Computed values

[optB88-vdW//r²SCAN+rVV10] aminated monoclinic HfO2(001) surface with 3.8 NH2 and 3.8 OH groups per nm² (all in bridging sites), reaction O-H* + HfCl4 → O-HfCl3* + HCl at a full inhibitor layer of aniline (bound by aniline + NH2* → C6H6N* + NH3; 3.8 per nm²), 1.06 nm² cell (remark: not checked against measurements; the slab has a lower form): E(separated products) − E(separated reactants) = -0.09 eV
[rev-vdW-DF2//r²SCAN+rVV10] α-cristobalite SiO2(101) with 4.9 Si-H per nm², reaction Si-H* + RuCp2 → Si-Ru(C5H5)* + CpH (RuCp2 = bis(cyclopentadienyl)ruthenium), 1.63 nm² cell (remark: not checked against measurements): reaction energy from the separated reactants to the adsorbed products = 1.73 eV, E(separated products) − E(separated reactants) = 2.39 eV, desorption energy of the gaseous by-product = 0.66 eV
[rev-vdW-DF2//r²SCAN+rVV10] clean Cu(111) surface, reaction [C5H7O2]* + Ru(PhEt)(Et-chd) → [C5H7O2]Ru(PhEt)* + Et-chd (Ru(PhEt)(Et-chd) = (1-ethyl-1,4-cyclohexadiene)(ethylbenzene)ruthenium) at a full inhibitor layer of acetylacetone (enol) (bound by Hacac → C5H7O2* + ½ H2; 2.7 per nm²), 1.48 nm² cell (remark: not checked against measurements): E(separated products) − E(separated reactants) = -0.02 eV
[r²SCAN+rVV10] a-MoO3 with 4.1 OH/nm² (Mo native oxide model), reaction [C5H4N]H* + HfCl4 → [C5H4N]HfCl3* + HCl at a full inhibitor layer of pyridine (bound by pyridine → C5H4N* + H*; 2.0 per nm²), less one molecule per cell,, 1.46 nm² cell (remark: not checked against measurements; a structure isn't fully relaxed; its electronic state is in doubt; one patch of a glass that a learned potential made): E(separated products) − E(separated reactants) = 0.37 eV
[r²SCAN+rVV10] H/O/TiN(111) with a full O layer on the next-layer N sites and an H:O ratio of 1:3, H sitting on O, reaction Ru(dmbd)(CO)3 → Ru(dmbd)(CO)2* + CO (Ru(dmbd)(CO)3 = tricarbonyl(2,3-dimethylbutadiene)ruthenium), 0.93 nm² cell (remark: not checked against measurements): E(separated products) − E(separated reactants) = 1.79 eV
[rev-vdW-DF2//r²SCAN+rVV10] Ru(0001)-(1×1)-H with H in fcc sites, reaction MoOCl4 → MoCl4* + O*, 1.01 nm² cell (remark: not checked against measurements): reaction energy before product desorption, relative to the separated reactants, with the surface annealed = 0.35 eV
[r²SCAN+rVV10] clean W(110) surface, reaction C3H7O* + H2 → iPrOH + H* at a full inhibitor layer of isopropanol (bound by iPrOH → C3H7O* + ½ H2; 4.0 per nm²), 1.48 nm² cell (remark: this method missed its lab check on layers' densities and losses): reaction energy from the separated reactants to the adsorbed products = 0.14 eV, E(separated products) − E(separated reactants) = 0.72 eV, desorption energy of the gaseous by-product = 0.57 eV